Calculated properties

| formula | symmetry | theory | result |
|---|---|---|---|
| orthorhombic SmMgScO$_{4}$ | Pnma | r2SCAN meta-GGA | crystallographic density D$_{x}$ 5.76 g/cm³; signed distance to the hull of all other phases (positive above) 83 meV/atom |
| cubic Mg$_{2}$IrH$_{6}$ | Fm-3m | r2SCAN meta-GGA | H s component of N(E$_{F}$) 0.094 per eV per atom of any kind |